Simulation summary

Compound & Space group & Case & Functional & Remark & Substitution energy [eV] \\
\hline
RuTa2Si2 & C2/m & Ag_Ru center, 1-in-6 replacement & PET-OMat-S+D3(BJ) (machine-learned potential) & - & 2.66 \\
Al3WHf2 & R-3m & Si_Al center, 1-in-12 replacement & r2SCAN+D3(BJ) & - & -0.22 \\
Y6PAs5 & C2/m & Ba_Y center (site 1 of 2), 1-in-18 replacement & MACE-MPA-0 (machine-learned potential) & - & 2.32 \\
Mo2Nb2S3Se5 & Cm & As_Se center (site 1 of 5), 1-in-15 replacement & r2SCAN+rVV10 & - & 1.57 \\
cubic aluminium antimonide & - & Hg_Al center, 1-in-27 replacement & PET-OMat-S (machine-learned potential) & - & 0.82 \\
VW2Si6 & I4/mmm & Ta substituting for V, 1 in 4 & HSE06 & - & 0.24 \\
InTe & Fm-3m & Sn substituting for In, 1 in 16 & r2SCAN & - & 0.38 \\
ZrTe3 & P21/m & S substituting for Te (site 1 of 3), 1 in 24 & rVV10 & - & -0.77 \\
BiAg5Sc6 & C2/m & Nb_Sc center (next to 6 Ag, 2 Bi and 6 Sc), 1-in-12 replacement & r2SCAN & - & 1.71 \\
BiSb5Se2Te7 & P3m1 & As substituting for Se (3-fold site), 1 in 6 & SevenNet-l3i5+D3(BJ) (machine-learned potential) & - & 0.56 \\
Bi2ScLaO6 & R3 & N_O center (site 2 of 2), 1-in-24 replacement & HSE06 & - & 4.51 \\
SnNb6S8 & P-3 & O_S center (6-fold site), 1-in-16 replacement & HSE06 & doubtful: this method may have relaxed the cell to another structure than the given one & -0.26 \\
AlCu2CaS4 & I-42m & Ga_Al center, 1-in-4 replacement & PBEsol & - & 0.90 \\
MoTiS2Te2 & P-6m2 & Sc_Mo center, 1-in-4 replacement & vdW-DF-cx & doubtful: it includes the strain energy of another functional's geometry & -1.47 \\
Zr5Al2Sn & Fmmm & Sc substituting for Zr (14-fold site), 1 in 20 & PET-OMAD-S (machine-learned potential) & - & 0.11 \\
OsK2Cs2O4 & C2/m & Sb_Os center, 1-in-4 replacement & r2SCAN & doubtful & 0.85 \\
Hf8CN4 & R-3m & Zr_Hf center (3-fold site), 1-in-32 replacement & r2SCAN & - & -0.11 \\
Al2Ir2Fe2TiZr & P-4m2 & Zn_Fe center, 1-in-8 replacement & r2SCAN & - & 0.18 \\
GeSi4O10 & Cm & S_O center (site 3 of 7), 1-in-20 replacement & SevenNet-0+D3(BJ) (machine-learned potential) & - & 3.46 \\
Zn2GeO4 & I41/amd & Sn substituting for Ge, 1 in 4 & LDA & doubtful: it includes the strain energy of another functional's geometry & 0.61 \\
Sc6O5 & C2/m & N substituting for O (site 3 of 3), 1 in 15 & SevenNet-0 (machine-learned potential) & - & 2.00 \\
SnS2 & I41/amd & Pd substituting for Sn, 1 in 8 & AM05 & doubtful: it includes the strain energy of another functional's geometry & 0.34 \\
Zr3TiRh4 & P4/mmm & Na substituting for Zr (12-fold site), 1 in 12 & r2SCAN & - & 1.28 \\
Pt2Ba & Fd-3m & Cu_Pt center, 1-in-16 replacement & r2SCAN & - & 1.20 \\
ScYSe2 & R-3m & Cl_Se center, 1-in-14 replacement & r2SCAN+D3(BJ)-ATM & doubtful & 1.06 \\
Ga8TeSe3S4 & Pm & P substituting for S (site 1 of 4), 1 in 8 & N12 & doubtful: it includes the strain energy of another functional's geometry & 1.53 \\
CoTiSi & P-62m & Ag_Si center (next to 3 Co and 6 Ti), 1-in-9 replacement & SOGGA11 & doubtful: it includes the strain energy of another functional's geometry & 3.14 \\
Hf4Pt3Au & Pm & Hg substituting for Au, 1 in 4 & AM05 & doubtful: it includes the strain energy of another functional's geometry & 0.59 \\
Al6Ge5 & R-3c & Mg_Ge center (4-fold site), 1-in-20 replacement & PET-OMAD-S (machine-learned potential) & - & 1.34 \\
Pd2LaF8 & C2/m & Ag_Pd center, 1-in-6 replacement & mBEEF & doubtful: it includes the strain energy of another functional's geometry & 1.07 \\
Ti5Ge3 & P-31m & Sn substituting for Ge, 1 in 18 & r2SCAN & - & 1.23 \\
SnGeSi4 & Pm & B_Si center (site 4 of 8), 1-in-16 replacement & LDA & doubtful: it includes the strain energy of another functional's geometry & 0.81 \\